Ni3Ag in #221
functional: r2SCAN+SOC
remark: doubtful
density of states within about 0.2 eV of the Fermi level: 1.004 states/eV per atom

Sc4PdPtAl2 in #25
functional: r²SCAN
density of states within about 0.2 eV of the Fermi level: 0.740 states/eV per atom

Zr3AlC in #221, +1% biaxial strain parallel to (001)
functional: HSE06
density of states within about 0.2 eV of the Fermi level: 0.344 states/eV per atom

MoSiO2 in #156, pressurized to 4 GPa
functional: MS-PBEl
density of states within about 0.2 eV of the Fermi level: 0.293 states/eV per atom
mean Fermi velocity: 5.969 10⁵ m/s

Cs2CrF2I4 in #139
functional: r²SCAN
density of states within about 0.2 eV of the Fermi level: 1.022 states/eV per atom
spin polarisation near the Fermi level: 64.73 %
largest spin moment on one atom: 2.867 μB

RuNiAl2 in #123
functional: v2-sregTM
density of states within about 0.2 eV of the Fermi level: 0.224 states/eV per atom
mean Fermi velocity: 6.324 10⁵ m/s

Fe2WCSn in #123, -2% biaxial strain parallel to (001)
functional: HISS
density of states within about 0.2 eV of the Fermi level: 0.211 states/eV per atom
spin polarisation near the Fermi level: -73.85 %
largest spin moment on one atom: 2.473 μB

RuCoCuAl in #99, strained +6.75% in shear between [001] and [110]
functional: PBEsol
density of states within about 0.2 eV of the Fermi level: 1.177 states/eV per atom
mean Fermi velocity: 2.545 10⁵ m/s
spin polarisation near the Fermi level: -39.39 %
largest spin moment on one atom: 1.057 μB
energy relative to the unstrained cell: 26.13 meV/atom
shear stress: 10.28 GPa

FeCo2Ni in #123
functional: WC
density of states within about 0.2 eV of the Fermi level: 0.948 states/eV per atom
mean Fermi velocity: 3.227 10⁵ m/s
spin polarisation near the Fermi level: -50.54 %
largest spin moment on one atom: 2.615 μB

ScPtAuCu in #47, lattice parameters set to ScPtNiCu values
functional: PBEsol
density of states within about 0.2 eV of the Fermi level: 0.621 states/eV per atom
mean Fermi velocity: 3.568 10⁵ m/s
shear modulus (Hill average): 69.46 GPa
Young's modulus (Hill average): 192.9 GPa
Poisson's ratio (Hill average): 0.389
longitudinal speed of sound in a polycrystal: 5.022 km/s

Ti2SiC MAX phase
functional: r²SCAN
remark: doubtful
density of states within about 0.2 eV of the Fermi level: 0.363 states/eV per atom

Cd6SnSiNF in #216, lattice parameters set to Ca6SnSiNF values
functional: r²SCAN
remark: doubtful
density of states within about 0.2 eV of the Fermi level: 0.355 states/eV per atom

SrYMg4Pt2 in Amm2, +1% uniaxial strain along [100]
functional: HSE03
density of states within about 0.2 eV of the Fermi level: 0.478 states/eV per atom

ordered Mg0.5Zn0.5LaGe in #71, lattice parameters set to MgZnLa2Sn2 values
functional: r2SCAN+SOC
density of states within about 0.2 eV of the Fermi level: 0.434 states/eV per atom

Ti5W4 in #164
functional: r²SCAN
density of states within about 0.2 eV of the Fermi level: 1.321 states/eV per atom

PdCuSn4 in P4/mmm, +1.5% uniaxial strain along [001], other dimensions held
functional: PBEsol
density of states within about 0.2 eV of the Fermi level: 0.357 states/eV per atom
energy relative to the unstrained cell: 1.826 meV/atom
uniaxial stress, positive in tension: 1.715 GPa

LaCuO3 in #221, pressurized to 8 GPa
functional: r²SCAN
density of states within about 0.2 eV of the Fermi level: 0.210 states/eV per atom

FePt2Zn in P4/mmm, +2.4% biaxial strain in the (001) plane
functional: LDA
density of states within about 0.2 eV of the Fermi level: 0.463 states/eV per atom
mean Fermi velocity: 5.330 10⁵ m/s
spin polarisation near the Fermi level: -42.27 %
largest spin moment on one atom: 2.823 μB
orbital moment of the most magnetic element: 0.080 μB
energy relative to the unstrained cell: 11.46 meV/atom

OsRuRh8 in #10, -1% biaxial strain parallel to (100)
functional: r²SCAN
remark: doubtful: the average over energy may be far from the value at the Fermi level itself, and can even change the other way
density of states within about 0.2 eV of the Fermi level: 1.117 states/eV per atom

B20 CrGe in P213, at 6 GPa
functional: r²SCAN
density of states within about 0.2 eV of the Fermi level: 0.636 states/eV per atom
spin polarisation near the Fermi level: -3.88 %
largest spin moment on one atom: 1.949 μB

ScCuZnAl in #216
functional: HSE06
density of states within about 0.2 eV of the Fermi level: 0.239 states/eV per atom
mean Fermi velocity: 9.796 10⁵ m/s
shear modulus (Hill average): 52.20 GPa
Young's modulus (Hill average): 132.9 GPa
elastic constant C11: 138.7 GPa
elastic constant C12: 77.25 GPa

ZrCoNi2Al4 in #123, lattice parameters set to TiCoNi2Al4 values
functional: r²SCAN
density of states within about 0.2 eV of the Fermi level: 0.439 states/eV per atom

Pt2AuCu2Pd3 in #12
functional: PBEsol
density of states within about 0.2 eV of the Fermi level: 0.863 states/eV per atom

Mo2IrCu2Pt3 in #25
functional: PBEsol
density of states within about 0.2 eV of the Fermi level: 0.872 states/eV per atom
shear modulus (Hill average): 88.93 GPa
Young's modulus (Hill average): 240.6 GPa
Poisson's ratio (Hill average): 0.352
longitudinal speed of sound in a polycrystal: 4.924 km/s
transverse speed of sound in a polycrystal: 2.350 km/s

Co3CuInBi in #156
functional: PBEsol
density of states within about 0.2 eV of the Fermi level: 0.825 states/eV per atom
spin polarisation near the Fermi level: 6.46 %
largest spin moment on one atom: 0.551 μB

Ti2V3Rh in #166
functional: OFR2
density of states within about 0.2 eV of the Fermi level: 0.586 states/eV per atom

δ′-niobium nitride in #194, +3% [11-20] uniaxial strain, lateral dimensions fixed
functional: rev-vdW-DF2
density of states within about 0.2 eV of the Fermi level: 0.218 states/eV per atom
mean Fermi velocity: 4.385 10⁵ m/s

InGa2BSb4 in #160
functional: rev-vdW-DF2
density of states within about 0.2 eV of the Fermi level: 0.078 states/eV per atom

Nb2ReSe4Te2 in #156
functional: rev-vdW-DF2
density of states within about 0.2 eV of the Fermi level: 0.933 states/eV per atom

NbCoPtAl in #216
functional: WC
density of states within about 0.2 eV of the Fermi level: 0.889 states/eV per atom
mean Fermi velocity: 2.465 10⁵ m/s
spin polarisation near the Fermi level: -54.68 %
largest spin moment on one atom: 1.253 μB

TaCoGe2 in #129, lattice parameters set to HfCoGe2 values
functional: PBEsol
density of states within about 0.2 eV of the Fermi level: 0.582 states/eV per atom
shear modulus (Hill average): 81.71 GPa
Young's modulus (Hill average): 203.6 GPa
elastic constant C11: 222.6 GPa
elastic constant C12: 90.64 GPa
elastic constant C13: 91.08 GPa

LaPdGaSi in #63
functional: r²SCAN
density of states within about 0.2 eV of the Fermi level: 0.471 states/eV per atom
shear modulus (Hill average): 50.91 GPa
Young's modulus (Hill average): 130.0 GPa
Poisson's ratio (Hill average): 0.277
longitudinal speed of sound in a polycrystal: 4.883 km/s
transverse speed of sound in a polycrystal: 2.713 km/s